DFT results

| Formula | System | Method | Remark | Bader charge on the attacked Hf atom [e] | net Bader charge on the departing O [e] |
|---|---|---|---|---|---|
| amorphous Hf2Si2O5N2 | reaction Hf-O + H2 → Hf-H + H-O of one molecule with one Hf-O bond, at one 2.17 Å bond picked as typical, with the attacked Hf bonded to 6 O and 1 N, and the leaving O to 1 Si and 2 Hf at angles of 98° and 121° to the bond, before the molecule comes | r²SCAN+rVV10 | a learned potential made the glass | 2.58 | -1.52 |